Simulation summary

Formula	Space group	System	Method	Remark	Result
TaRh2Al	P4/mmm	(110) surface, 6.1 Å film	r²SCAN	-	average nearest-neighbour interatomic distance 2.593 Å; geometric slab thickness excluding atomic radii 4.351 Å; shortest interatomic distance d_min 2.542 Å
In7GaAsSb7	Cm	As_In^× (site 7 of 7), 48-atom cell	optPBE-vdW	doubtful	net μ_spin per cell 0.445 Bohr magnetons; largest atomic spin magnetic moment 0.044 Bohr magnetons
ScAlGe	C2/m	-	r²SCAN	-	E_form -0.57 eV/atom
Ti3Se2	I4/mmm	-	r²SCAN	doubtful: it includes the strain energy of another functional's geometry	E_form -1.05 eV/atom